First-principles data

Compound & Symmetry & Theory & Result \\
\hline
Ca₂CrTaO₆ & P2₁/m & r²SCAN & mean atomic spin moment of chromium including its induced spin density 2.95 Bohr magnetons \\
CH₆MnN₁₀ & P2₁/c & r²SCAN & mean atomic spin moment of manganese including its induced spin density 4.9 Bohr magnetons \\
RbCdFe₂Br₈ & C2/m & r²SCAN & mean atomic spin moment of iron including its induced spin density 4.49 Bohr magnetons \\
Rb₄VS₄ & P4₂/nmc & r2SCAN+rVV10 & mean atomic spin moment of vanadium including its induced spin density 1 Bohr magnetons \\
ScTiRuO6 & P-31c & r²SCAN & mean atomic spin moment of ruthenium including its induced spin density 2.92 Bohr magnetons \\
CH₇ClCuN₂O₆ & Pnma & r2SCAN+U+rVV10 & mean atomic spin moment of copper including its induced spin density 1 Bohr magnetons \\
MnSb₄O₆Cl₂ & P2₁2₁2₁ & r2SCAN+U & mean atomic spin moment of manganese including its induced spin density 5 Bohr magnetons \\
Ca₂CoWO₆ & R3 & r2SCAN+U & mean atomic spin moment of cobalt including its induced spin density 3 Bohr magnetons \\